DFT results

2H-WS2 in P63/mmc, Sr on W's site; r2SCAN+rVV10 with HSE06 band edges (remark: not converged with the cell's size; a lower state may be missing); E$_{ZPL}$ (hole capture, initial charge -2): 0.86 eV; Franck–Condon shift for hole capture at charge -2: 0.06 eV; luminescence band width at 300 K for capture of a hole by the defect with charge -2: 0.14 eV
cubic BAs in F$\bar{4}$3m, N interstitial (N$_\text{i}$); DD-RSH-CAM (remark: a lower state may be missing; this method missed its lab check on levels); E$_{ZPL}$ (hole capture, initial charge -1): 1.04 eV; Franck–Condon shift for hole capture at charge -1: 0.16 eV; average vibrational quantum for hole capture by a center of charge -1: 60 meV; Huang–Rhys factor (lower bound) for hole capture in the -1 charge state: 2.7; classical barrier for nonradiative hole capture in charge state -1: 1.21 eV; emission peak energy for radiative hole capture in charge state -1: 0.88 eV